Computed values

When BaSnO₃ perovskite ((110) film at +2% biaxial strain, space group Ibam) is calculated with DFT-LDA (remark: not checked against measurements), the strain energy relative to the stress-free cell is 50.9 meV per formula unit and the mean in-plane stress (positive if tensile) is 5.8 GPa.
We ran DFT-LDA on rutile-type TiO₂ with 2 substitutional Al on the Ti sublattice and 1 vacancy on the O sublattice per 8-formula-unit cell (epitaxial (110) film at a biaxial strain of -1%, most stable of the arrangements tested, Cm phase) (remark: not checked against measurements) and found that its strain energy relative to the stress-free cell is 9.9 meV per formula unit and its mean in-plane stress (positive if tensile) is -5.5 GPa.
We ran r2SCAN+rVV10 on Ruddlesden-Popper Sr4Ti3O10 ((001) film at +1% biaxial strain, space group Fmm2) (remark: not checked against measurements) and found that its strain energy relative to the stress-free cell is 42.8 meV per formula unit and its mean in-plane stress (positive if tensile) is 3.0 GPa.
We ran DFT (PBEsol) on rutile TiO2 with 2 Al for Ti and 1 O vacancy in 16 formula units (lowest arrangement found, (001) film at -2% biaxial strain, space group Cm) (remark: not checked against measurements; the rutile cell can't hold a distortion that may lower it) and found that its strain energy relative to the stress-free cell is 24.7 meV per formula unit and its mean in-plane stress (positive if tensile) is -6.6 GPa.